According to SevenNet-l3i5 (machine-learned potential), CuPt-ordered Ga0.5Al0.5As ([0001] axis strained uniaxially by -0.75%) (remark: without LO-TO splitting) has a top zone-centre optical mode of 335 1/cm.